Calculated properties

We ran ωB97M-V//r²SCAN+rVV10 on the reaction Hf* + 4 F* + NH3(g) → Hf vacancy + HfF4(NH3)(g) at a top Hf atom (originally bonded to already come out onto the surface, 6.3 Å from its site, and has 6 F) on F-terminated m-HfO₂(-111) (18.3 F nm⁻²) (in a rebuilt form of the surface, 1.31 nm² cell) (remark: not checked against measurements; the surface has many rebuilt forms, and lower ones may exist; the surface is metastable, as it has a lower form) and found that its total reaction energy per atom removed is 1.84 eV.
We ran RPBE//r²SCAN+rVV10 on the etch reaction NiCl2(s) + C2H6(g) → NiCl(C2H5)(g) + HCl(g) of crystalline NiCl₂ (R-3m) (remark: only r2SCAN+rVV10 has a lab check's verdict; another spin state is close in energy) and found that its total reaction energy per atom removed is 2.25 eV.
We ran HSE06-D3(BJ)//r²SCAN+rVV10 on the reaction Al* + 3 F* + HNMe2(g) → Al vacancy + AlF2(NMe2)(g) + HF(g) at a top Al atom (originally bonded to 5 F) on α-AlF3(01-12) at its fivefold site (1.92 nm² cell) (remark: r2SCAN+rVV10 missed its lab check on which materials etch) and found that its total reaction energy per atom removed is 6.06 eV.
We ran RPBE//r²SCAN+rVV10 on the reaction Hf* + 4 F* + 4 CH4(g) → Hf(CH3)4(g) + 4 HF(g) at the added Hf atom (originally bonded to 6 F) on HfF4(100) with one added HfF4 unit (1.52 nm² cell) (remark: r2SCAN+rVV10 missed its lab check on which materials etch) and found that its total reaction energy per atom removed is 9.44 eV.
We ran HSE06-D3(BJ)//r²SCAN+rVV10 on the etch reaction LaF3(s) + 3 Hacac(g) → La(acac)3(g) + 3 HF(g) of crystalline LaF₃ (P-3c1) (remark: only r2SCAN+rVV10 has a lab check's verdict) and found that its total reaction energy per atom removed is 3.59 eV.
When the reaction Al* + 3 F* + 2 H2O(g) → Al vacancy + AlF(OH)2(g) + 2 HF(g) at a top Al atom (originally bonded to 3 O and 3 F) on (0001) surface of fluorinated α-Al₂O₃, 15.3 F atoms/nm² (1.37 nm² cell) is calculated with RPBE//r²SCAN+rVV10 (remark: r2SCAN+rVV10 missed its lab check on which materials etch), the total reaction energy per atom removed is 3.40 eV.
We ran rev-vdW-DF2//r²SCAN+rVV10 on the reaction Fe* + 2 Cl* + H2(g) → Fe vacancy + FeHCl(g) + HCl(g) at a top Fe atom (originally bonded to 5 Cl) on FeCl2(10-14) (1.50 nm² cell) (remark: r2SCAN+rVV10 missed its lab check on which materials etch; includes a rearrangement of the surface; its electronic state is in doubt; the vacancy's form may be peculiar to r2SCAN+rVV10) and found that its total reaction energy per atom removed is 3.26 eV.
When the reaction Hf* + 4 F* + 2 PMe3(g) → Hf vacancy + HfF4(PMe3)2(g) at a top Hf atom (originally bonded to 6 F) on amorphous-phase HfF₄ (1.39 nm² cell) is calculated with ωB97M-V//r²SCAN+rVV10 (remark: not checked against measurements; one site of one small amorphous model), the total reaction energy per atom removed is 1.36 eV.
When the reaction Zr* + 4 F* + 3 Si(CH3)3(OCH3)(g) → Zr vacancy + ZrF(OCH3)3(g) + 3 SiF(CH3)3(g) at a top Zr atom (originally bonded to already come out onto the surface, 6.4 Å from its site, and has 6 F) on F-terminated m-ZrO₂(-111) (18.0 F nm⁻²) (in a rebuilt form of the surface, 1.33 nm² cell) is calculated with ωB97M-V//r²SCAN+rVV10 (remark: r2SCAN+rVV10 missed its lab check on which materials etch; the surface has many rebuilt forms, and lower ones may exist; the surface is metastable, as it has a lower form), the total reaction energy per atom removed is 2.27 eV.
When the etch reaction ScF3(s) + pyridine(g) → ScF3(py)(g) (py = pyridine) of bulk ScF3 (Pm-3m) is calculated with HSE06-D3(BJ)//r²SCAN+rVV10 (remark: only r2SCAN+rVV10 has a lab check's verdict), the total reaction energy per atom removed is 2.11 eV.
When the etch reaction ZnCl2(s) + Hacac(g) → ZnCl(acac)(g) + HCl(g) of crystalline ZnCl₂ (Pna21) is calculated with r²SCAN+rVV10, the total reaction energy per atom removed is 1.68 eV.
We ran HSE06-D3(BJ)//r²SCAN+rVV10 on the reaction In* + 3 F* + Zn(C2H5)2(g) → In vacancy + InF2(C2H5)(g) + ZnF(C2H5)(g) at a top In atom (originally bonded to 3 O and 3 F) on F-covered bixbyite In₂O₃(111) with 3.4 F atoms per nm² (1.78 nm² cell) (remark: r2SCAN+rVV10 missed its lab check on which materials etch) and found that its total reaction energy per atom removed is 5.29 eV.